Simulation summary

Crystal & Symmetry & System & Functional & Remark & Result & measured \\
\hline
Zr4GeTe5 & C2/m, monoclinic & - & r²SCAN+rVV10 & - & E_form -1.02 eV atom⁻¹ & - \\
ZrRu3C (111) surface & Pm-3m, cubic & - & DFT (r2SCAN) & - & work function 5.01 eV & - \\
Zn2TeS & I-42d, tetragonal & - & hybrid DFT (HSE06) & - & calculated direct band gap 2.58 eV; calculated Eg^SOC 2.44 eV & ZnS0.5Te0.5 (alloy): band gap 2.36 eV \\
Ga2AlN3 & Imm2 & - & r²SCAN+rVV10 & - & D_calc 5.25 g cm⁻³; energy relative to competing phases 12 meV per atom; cohesive energy Ec 5.05 eV atom⁻¹ & - \\
Mg2CdZn2S5 & P1, triclinic & - & DFT (r2SCAN) & - & total magnetic moment per atom 0.00 μ_B/atom & - \\
Ti16N15 & Im-3m, cubic & treated as non-magnetic & DFT (r2SCAN) & - & average volume per atom 9.8 Å³ per atom & - \\
NiGa2Se4 & P-3m1, trigonal & - & r²SCAN+rVV10 & - & E_exf per unit area 16.4 meV Å⁻²; exfoliation energy without dispersion correction 2.86 meV Å⁻² & - \\
BaAu2 (10-12) surface & P6/mmm, hexagonal & - & DFT (r2SCAN) & - & specific surface energy 0.65 J m⁻² & - \\
La2Rh6B & Fm-3m, cubic & - & DFT (r2SCAN) & - & shear modulus μ 61 GPa; tensile modulus 162 GPa & - \\
L12 Ni3Ge & - & O_i & DFT (r2SCAN) & - & Eb of one added O atom -1.00 eV; ΔV_rel(O_i) 13.3 Å^3; net cell magnetic moment change ΔM for one added O atom 2.32 μB & - \\
Zn3BeSe4 & P-43m, cubic & As_Se & r²SCAN, against HSE06's band edges & - & EA − EV 0.93 eV; depth of the deepest CTL from the closest band edge 0.93 eV & - \\
lanthanum zirconate pyrochlore & - & - & r²SCAN, harmonic & - & lowest zone-center optical phonon frequency from r2SCAN (imaginary modes shown as negative) 54 1/cm; largest vibrational wavenumber at the Brillouin-zone centre (r2SCAN, LO shift omitted) 737 1/cm; r2SCAN minimum phonon frequency ω_min over cell-doubling modes (< 0 if imaginary) 55 1/cm; frequency of the most unstable phonon mode from r2SCAN (negative, or 0 if all modes are stable) 0 1/cm; highest phonon frequency calculated with r2SCAN 747 1/cm; ⟨ωph⟩ (r2SCAN) 310 1/cm & - \\
Ca2CdSb2 & Pnma, orthorhombic & - & r²SCAN+rVV10 & - & E_form -0.96 eV atom⁻¹ & - \\
TmPt2Si & Pnma & (301) surface & DFT (r2SCAN) & - & specific surface energy 1.62 J m⁻² & - \\
Fe4(P4O13)(PO4)(P2O7) & P-1, triclinic & - & r²SCAN+U & - & E_form -2.20 eV atom⁻¹ & - \\
Y3In2Ga3O12 garnet & - & - & hybrid DFT (HSE06) & - & E_form -2.58 eV atom⁻¹ & - \\
HfZr2N4 & Pnma & - & DFT (r2SCAN) & - & E_form -1.76 eV atom⁻¹ & - \\
CdZn2O3 & Cmc21, orthorhombic & - & hybrid DFT (HSE06) & - & calculated direct band gap 1.87 eV & - \\
Sr5Bi3O & I4/mcm, tetragonal & - & DFT (r2SCAN) & - & D_calc 5.92 g cm⁻³; energy relative to competing phases 13 meV per atom; cohesive energy Ec 3.62 eV atom⁻¹ & - \\
AgInSeS & I212121, orthorhombic & - & the study of doping limits (r²SCAN+rVV10, against HSE06's band edges) & - & n-type Fermi-level limit below EC -0.11 eV; p-type pinning energy relative to the VBM 0.12 eV; larger of the doping-limit offsets EC − E_lim(n) and E_lim(p) − EV 0.12 eV & - \\
MgZnGe2P4 & I-4 & (103) surface & DFT (r2SCAN) & may be polar & specific surface energy 0.90 J m⁻² & - \\
NbSiAs & P4/nmm & - & DFT (r2SCAN) & - & E_form -0.64 eV atom⁻¹ & - \\
HfZr3O8 & P-1 & - & DFT (r2SCAN) & without LO-TO splitting & maximum zone-center phonon frequency (no LO-TO splitting) 755 1/cm & - \\
CuZnS2 & I-42d, tetragonal & Va_Cu^0 & DFT (r2SCAN) & - & change in net magnetic moment per vacancy 0.00 μB & - \\
Ta2AlC MAX phase (0001) surface & - & sites: 2 & RPA, on RPBE's structures & - & RPA adsorption energy of CO -2.18 eV & - \\
phosphorus pentafluoride (PF5) & P63/mmc, hexagonal & - & QSGW & - & QSGW direct band gap 15.65 eV & - \\
Mo3S4 (10-11) surface & R-3, rhombohedral & - & DFT (r2SCAN) & - & work function 5.26 eV & - \\
CuGeAsTe & R3m & (11-26) surface & RPBE & - & specific surface energy 0.24 J m⁻² & - \\
Ga2GeO5 & Pnnm & - & hybrid DFT (HSE06) & - & calculated direct band gap 4.48 eV; calculated Eg^SOC 4.48 eV & - \\
LaNi4Si & Cmmm, orthorhombic & He_i & DFT (r2SCAN) & - & Eb of one added He atom -2.07 eV; ΔV_rel(He_i) 5.0 Å^3; net cell magnetic moment change ΔM for one added He atom 0.00 μB & - \\
SnGeTe3 & P-31m, trigonal & - & hybrid DFT (HSE06) & - & calculated band-gap energy 0.00 eV & - \\
Ge2AsTe6 & C2/c, monoclinic & - & DFT (r2SCAN) & - & D_calc 6.18 g cm⁻³; energy relative to competing phases 119 meV per atom; cohesive energy Ec 2.61 eV atom⁻¹; DOS at EF 0.47 per eV per atom & - \\